Relaxed structures from a DFT study of a CuInP2S6-type monolayer of CuInP2Se6; at -2% biaxial strain

They can include metastable forms, forms that only their symmetry keeps from distorting, and reference structures, such as a clean host or a free molecule. Many lattices were held, and may come from another functional.

A free-standing sheet (1 Cu, 1 In, 2 P and 6 Se atoms), relaxed in r2SCAN+rVV10:
10
Lattice="5.4449 -3.1436 0 5.4449 3.1436 0 0 0 18" pbc="T T F"
Se 5.344 -1.195 7.116
Se 7.173 2.03 7.204
Se 3.58 1.84 7.433
P 5.377 3.043 7.871
Cu 4.316 0 9
In 7.186 0 9
P 5.377 -3.043 10.129
Se 3.58 -1.84 10.567
Se 7.173 -2.03 10.796
Se 5.344 1.195 10.884

A free-standing sheet (1 Cu, 1 In, 2 P and 6 Se atoms), relaxed in r2SCAN+rVV10:
10
Lattice="5.4449 -3.1436 0 5.4449 3.1436 0 0 0 18" pbc="T T F"
Se 1.863 -0.981 7.285
Se 5.363 -1.04 7.284
Se 3.663 2.02 7.284
P 5.444 3.143 7.876
Cu 3.634 0 9
In 7.26 0 9
P 5.444 -3.143 10.124
Se 3.663 -2.02 10.716
Se 1.863 0.981 10.715
Se 5.363 1.04 10.716

A free-standing sheet (1 Cu, 1 In, 2 P and 6 Se atoms), relaxed in r2SCAN+rVV10 while held at one point of the path of reversal:
10
Lattice="5.4449 -3.1436 0 5.4449 3.1436 0 0 0 18" pbc="T T F"
Se 5.344 -1.196 7.13
Se 7.172 2.029 7.219
Se 3.58 1.838 7.45
P 5.377 3.043 7.888
Cu 4.321 -0.001 9.016
In 7.187 -0.001 9.015
P 5.376 -3.043 10.145
Se 3.578 -1.838 10.581
Se 7.171 -2.028 10.814
Se 5.344 1.197 10.902

A free-standing sheet (1 Cu, 1 In, 2 P and 6 Se atoms), relaxed in r2SCAN+rVV10 while held at one point of the path of reversal:
10
Lattice="5.4449 -3.1436 0 5.4449 3.1436 0 0 0 18" pbc="T T F"
Se 1.86 -0.98 7.285
Se 5.362 -1.038 7.285
Se 3.661 2.022 7.284
P 10.888 0 7.876
Cu 3.65 -0.01 9.002
In 7.26 -0.001 9.002
P 5.443 -3.142 10.125
Se 3.661 -2.019 10.716
Se 1.86 0.981 10.717
Se 5.36 1.041 10.717

A free-standing sheet (1 Cu, 1 In, 2 P and 6 Se atoms), relaxed in r2SCAN:
10
Lattice="5.4718 -3.1591 0 5.4718 3.1591 0 0 0 18" pbc="T T F"
Se 5.324 -1.073 7.234
Se 1.877 -0.916 7.23
Se 3.738 1.992 7.232
P 5.471 -3.159 7.821
In 7.296 0 8.727
P 0.001 0 10.078
Cu 3.65 -0.001 10.332
Se 7.188 -1.961 10.773
Se 9.05 0.885 10.776
Se 5.654 1.075 10.775

A free-standing sheet (1 Cu, 1 In, 2 P and 6 Se atoms), relaxed in r2SCAN:
10
Lattice="5.4718 -3.1591 0 5.4718 3.1591 0 0 0 18" pbc="T T F"
Se 5.372 -1.212 7.115
Se 7.191 2.035 7.2
Se 3.601 1.851 7.439
P 5.4 3.057 7.871
Cu 4.362 0 9
In 7.226 0 9
P 5.4 -3.057 10.129
Se 3.601 -1.851 10.561
Se 7.191 -2.035 10.8
Se 5.372 1.212 10.885

A free-standing sheet (1 Cu, 1 In, 2 P and 6 Se atoms), relaxed in r2SCAN:
10
Lattice="5.4718 -3.1591 0 5.4718 3.1591 0 0 0 18" pbc="T T F"
Se 5.393 -1.054 7.286
Se 1.863 -0.986 7.287
Se 3.687 2.037 7.287
P 5.471 3.158 7.875
Cu 3.652 0 9
In 7.295 0 9
P 5.471 -3.158 10.125
Se 3.687 -2.037 10.713
Se 1.863 0.986 10.713
Se 5.393 1.054 10.714

A free-standing sheet (1 Cu, 1 In, 2 P and 6 Se atoms), relaxed in r2SCAN while held at one point of the path of reversal:
10
Lattice="5.4718 -3.1591 0 5.4718 3.1591 0 0 0 18" pbc="T T F"
Se 5.372 -1.212 7.13
Se 7.19 2.035 7.215
Se 3.602 1.849 7.456
P 5.4 3.056 7.887
Cu 4.365 -0.001 9.016
In 7.227 -0.001 9.015
P 5.4 -3.056 10.146
Se 3.601 -1.849 10.575
Se 7.189 -2.034 10.817
Se 5.372 1.213 10.902

A free-standing sheet (1 Cu, 1 In, 2 P and 6 Se atoms), relaxed in r2SCAN while held at one point of the path of reversal:
10
Lattice="5.4718 -3.1591 0 5.4718 3.1591 0 0 0 18" pbc="T T F"
Se 5.392 -1.051 7.287
Se 1.86 -0.984 7.287
Se 3.685 2.039 7.287
P 10.941 0 7.875
Cu 3.67 -0.012 9.001
In 7.295 -0.001 9.002
P 5.47 -3.157 10.125
Se 3.684 -2.035 10.712
Se 1.86 0.985 10.715
Se 5.39 1.056 10.714

A free-standing sheet (1 Cu, 1 In, 2 P and 6 Se atoms), relaxed in PBEsol:
10
Lattice="5.4032 -3.1196 0 5.4032 3.1196 0 0 0 18" pbc="T T F"
Se 5.177 -1.02 7.246
Se 1.928 -0.857 7.243
Se 3.696 1.875 7.248
P 5.402 3.119 7.812
In 7.203 0 8.693
P 0.001 0 10.067
Cu 3.604 0 10.274
Se 7.114 -1.897 10.759
Se 8.895 0.869 10.761
Se 5.609 1.029 10.761

A free-standing sheet (1 Cu, 1 In, 2 P and 6 Se atoms), relaxed in PBEsol:
10
Lattice="5.4032 -3.1196 0 5.4032 3.1196 0 0 0 18" pbc="T T F"
Se 5.282 -1.181 7.097
Se 7.142 2.014 7.192
Se 3.53 1.758 7.456
P 5.325 3.005 7.869
Cu 4.337 0 9
In 7.137 0 9
P 5.325 -3.005 10.131
Se 3.53 -1.758 10.544
Se 7.142 -2.014 10.808
Se 5.282 1.181 10.903

A free-standing sheet (1 Cu, 1 In, 2 P and 6 Se atoms), relaxed in PBEsol:
10
Lattice="5.4032 -3.1196 0 5.4032 3.1196 0 0 0 18" pbc="T T F"
Se 1.89 -0.962 7.29
Se 5.291 -1.002 7.29
Se 3.625 1.963 7.291
P 0 0 7.874
Cu 3.602 0 9
In 7.204 0 9
P 0 0 10.126
Se 3.625 -1.963 10.709
Se 1.89 0.962 10.71
Se 5.291 1.002 10.71

A free-standing sheet (1 Cu, 1 In, 2 P and 6 Se atoms), relaxed in PBEsol while held at one point of the path of reversal:
10
Lattice="5.4032 -3.1196 0 5.4032 3.1196 0 0 0 18" pbc="T T F"
Se 1.889 -0.96 7.291
Se 5.29 -1 7.292
Se 3.624 1.965 7.29
P 5.402 -3.119 7.874
Cu 3.61 -0.004 9.001
In 7.205 0.001 9.001
P -0.001 0 10.127
Se 3.624 -1.964 10.712
Se 1.89 0.961 10.71
Se 5.29 1.001 10.71

A free-standing sheet (1 Cu, 1 In, 2 P and 6 Se atoms), relaxed in PBEsol while held at one point of the path of reversal:
10
Lattice="5.4032 -3.1196 0 5.4032 3.1196 0 0 0 18" pbc="T T F"
Se 5.282 -1.182 7.112
Se 7.142 2.015 7.208
Se 3.53 1.757 7.473
P 5.324 3.005 7.886
Cu 4.34 -0.001 9.016
In 7.137 0 9.016
P 5.324 -3.004 10.147
Se 3.53 -1.757 10.559
Se 7.141 -2.014 10.825
Se 5.282 1.182 10.92

A free-standing sheet (1 Cu, 1 In, 2 P and 6 Se atoms), relaxed in LDA:
10
Lattice="5.3495 -3.0885 0 5.3495 3.0885 0 0 0 18" pbc="T T F"
Se 5.108 -0.996 7.259
Se 1.931 -0.841 7.257
Se 3.655 1.832 7.263
P 5.348 3.088 7.813
In 7.132 0 8.684
P 0.001 0.001 10.057
Cu 3.568 0.001 10.289
Se 7.048 -1.866 10.746
Se 8.794 0.86 10.747
Se 5.56 1.009 10.747

A free-standing sheet (1 Cu, 1 In, 2 P and 6 Se atoms), relaxed in LDA:
10
Lattice="5.3495 -3.0885 0 5.3495 3.0885 0 0 0 18" pbc="T T F"
Se 5.216 -1.164 7.101
Se 7.086 1.995 7.198
Se 3.484 1.715 7.475
P 5.269 2.97 7.873
Cu 4.32 0 9
In 7.066 0 9
P 5.269 -2.97 10.127
Se 3.484 -1.715 10.525
Se 7.086 -1.995 10.802
Se 5.216 1.164 10.899

A free-standing sheet (1 Cu, 1 In, 2 P and 6 Se atoms), relaxed in LDA:
10
Lattice="5.3495 -3.0885 0 5.3495 3.0885 0 0 0 18" pbc="T T F"
Se 1.888 -0.951 7.303
Se 5.229 -0.978 7.303
Se 3.582 1.929 7.303
P 0 0 7.878
Cu 3.567 0 9
In 7.133 0 9
P 0 0 10.122
Se 3.582 -1.929 10.697
Se 1.888 0.951 10.697
Se 5.229 0.978 10.697

A free-standing sheet (1 Cu, 1 In, 2 P and 6 Se atoms), relaxed in LDA while held at one point of the path of reversal:
10
Lattice="5.3495 -3.0885 0 5.3495 3.0885 0 0 0 18" pbc="T T F"
Se 5.229 -0.976 7.305
Se 1.887 -0.95 7.303
Se 3.581 1.931 7.302
P 5.349 -3.088 7.878
Cu 3.572 -0.002 9.002
In 7.133 0 9.002
P 0 0 10.123
Se 3.581 -1.93 10.7
Se 1.888 0.949 10.698
Se 5.228 0.977 10.698

A free-standing sheet (1 Cu, 1 In, 2 P and 6 Se atoms), relaxed in LDA while held at one point of the path of reversal:
10
Lattice="5.3495 -3.0885 0 5.3495 3.0885 0 0 0 18" pbc="T T F"
Se 5.215 -1.165 7.117
Se 7.085 1.995 7.214
Se 3.484 1.714 7.492
P 5.268 2.97 7.89
Cu 4.322 -0.001 9.016
In 7.067 0 9.016
P 5.268 -2.969 10.143
Se 3.484 -1.714 10.541
Se 7.085 -1.995 10.818
Se 5.216 1.165 10.916
